Calculated properties

crystal & system & functional & shortest Zn–O bond length, q = +2 [angstrom] & shortest Zn–O bond length, q = +1 [angstrom] \\
\hline
rhombohedral barium titanate & Zn interstitial (Zn$_{\mathrm{i}}$) & DD-RSH-CAM & 1.95 & 1.95 \\